Calculated properties

With HISS, we obtain for Pt substituting for Ru (5-fold site) in LaRu2Sb2 (Cmme) (1 in 12) a density of states N(E) averaged over approximately E_F ± 0.4 eV of 0.383 states/eV per atom. Calculations on a 2D sheet of Sn₃Se₄ (R3̄m) (1 ML) with LDA yield an E_vac − E_F of 5.21 eV. Calculations on a neutral Tl-site vacancy (VTl) in Rb₂NaTlF₆ (Fm3̄m) (40 atoms per supercell) with WC (remark: doubtful: the cell's symmetry or starting geometry may have kept it from a lower structure) yield a net magnetic moment of the simulation cell (spin only) of 3 μ_B and a maximum local spin moment of 0.310 μ_B. With r²SCAN, we obtain for the (112̄0) facet of iron carbodiimide (P6₃/mmc) (thickness t = 7.6 Å) (remark: not the ground state) a surface energy per unit area of 0.58 J/m2. With r²SCAN, we obtain for the (100) surface of Sr2CuO2ClBr (I4mm) (7.9 Å film) an E_vac − E_F of 5.21 eV. With DD-RSH-CAM, we obtain for neutral H in an interstitial position (Hᵢ) in CsAcSSe (R3m) (28 atoms per supercell) (remark: doubtful) a net magnetic moment of the simulation cell (spin only) of 1 μ_B. Calculations on Ba₆Mg₂In (Fmmm) with vdW-DF (remark: doubtful: it includes the strain energy of another functional's geometry) yield a heat of formation of -0.16 eV per atom. Calculations on the (100) surface of Ti2RuSi2 (P4/mbm) (6.1 Å film) with GGA-PBEsol yield a calculated bandgap energy of 0.00 eV. With GGA-PBEsol, we obtain for Co5Te6 (R-3) a unit-cell edge length a of 6.639 Å, a unit-cell parameter c of 15.62 Å, a volumetric mass density of 8.859 g/cm3, an average nearest-neighbour interatomic distance of 2.534 Å and an average distance between Co and its 7 nearest neighbours of 2.573 Å. Calculations on the (10-10) surface of Co5Al (P-62m) (14.9 Å film) with r²SCAN yield a surface energy per unit area of 2.55 J/m2. With r²SCAN, we obtain for Pd₂Ni₆N (Fm3̄m) a volume of 11.0 Å³/atom. Calculations on a 2D sheet of TeSe₂ (R3̄m) (1 ML) with rVV10 yield an E_vac − E_VBM of 5.78 eV.